First-principles data

With HSE06, we obtain for the (11-20) surface plane of hexagonal TiCuAl in #187 (8.4 Å thin film) (remark: doubtful: it includes the strain energy of another functional's geometry) an E_surf of 1.96 J/m2.

Calculations on the (110) surface of Fr2PdH6 in Fm-3m (12.8 Å film) with MS1 (remark: doubtful: it includes the strain energy of another functional's geometry) yield an E_surf of 0.15 J/m2.

With PBEsol, we obtain for the (1 0 0) surface plane of tetragonal Sr4Sb2O in #107 (4.9 Å thin film) an E_surf of 0.60 J/m2.

With PBEsol, we obtain for the (100) surface of Rb2RuCl4Br2 in I4/mmm (10.7 Å film) an E_surf of 0.11 J/m2.

Calculations on the (1 0 0) surface plane of orthorhombic Li4CuNBr2 in #71 (5.5 Å thin film) with HSE06 (remark: doubtful: it includes the strain energy of another functional's geometry) yield an E_surf of 0.78 J/m2.

Calculations on the (0 1 0) surface plane of monoclinic HgZn3Te4 in #8 (6.5 Å thin film) with PBEsol+D3(BJ) (remark: doubtful: it includes the strain energy of another functional's geometry) yield an E_surf of 0.56 J/m2.

With vdW-DF3-opt2, we obtain for the (001) surface of SrCa2Te3 in Immm (6.8 Å film) an E_surf of 0.85 J/m2.

Calculations on the (1 0 0) surface plane of orthorhombic In5PAs4 in #44 (6.4 Å thin film) with WC (remark: doubtful: it includes the strain energy of another functional's geometry) yield an E_surf of 0.62 J/m2.

With optB86b-vdW, we obtain for the (11-20) surface plane of rhombohedral BaIrNiCu in #160 (8.4 Å thin film) (remark: doubtful: it includes the strain energy of another functional's geometry) an E_surf of 1.50 J/m2.

With MS-PBEl, we obtain for the (0 0 1) surface plane of orthorhombic YPt2Ge in #62 (8.3 Å thin film) (remark: doubtful: it includes the strain energy of another functional's geometry) an E_surf of 1.37 J/m2.

Calculations on the (0 0 1) surface plane of orthorhombic Ti5In6 in #71 (13.2 Å thin film) with PET-OMat-S (machine-learned potential) yield an E_surf of 1.16 J/m2.

Calculations on the (0 1 0) surface plane of orthorhombic Sc2BiSbO8 in #65 (3.5 Å thin film) with HISS (remark: doubtful: it includes the strain energy of another functional's geometry) yield an E_surf of 1.06 J/m2.